crystal, space group, system, theory, remark, "lowest resonant phonon-scattering frequency (sharp or broad, from the scattering phase shifts) [THz]"
monoclinic Ga2O3, -, "point defect Cd_Ga, charge state -1, on the octahedral gallium site", HSE06 (partly with r²SCAN force constants) + T-matrix, not checked against measurements; the defect's scattering is probably a little low; a charged defect's resonance can depend on the cell's size, 2.6
3C-SiC, F-43m, "Mn on C's site, charge +1, 2 unpaired electrons, Mn relaxed off the site, like an interstitial beside a vacancy", r²SCAN + T-matrix, not checked against measurements; the defect's scattering is probably a little low; a charged defect's resonance can depend on the cell's size; leaves out scattering by the defect's spin or reorientation, 4.8